Within HSE06, CaAl2O4 (space group Fd-3m) is found to have a calculated minimum direct band gap of 6.32 eV.
Within r2SCANh, orthorhombic CaTa2O6 is found to have a calculated minimum direct band gap of 4.95 eV, a calculated band gap with SOC of 4.93 eV, a ρ of 7.44 g cm⁻³ and an energy relative to the most stable decomposition products of -28 meV atom⁻¹. As measured, CaTa2O6 (phase not stated) has a band gap of 4.0 eV.
Within HSE06, Sr3Ga2N4 (space group Pnna) is found to have a calculated minimum direct band gap of 2.78 eV, a calculated band gap with SOC of 2.78 eV, a ρ of 5.25 g cm⁻³ and an energy relative to the most stable decomposition products of -11 meV atom⁻¹. In the lab, it shows a density of 5.204 g/cm³ (orthorhombic, X-ray density).
Within HSE06+D3, Cd5Te4S (space group R3m) is found to have a calculated minimum direct band gap of 1.19 eV, a ρ of 5.81 g cm⁻³ and an energy relative to the most stable decomposition products of 32 meV atom⁻¹.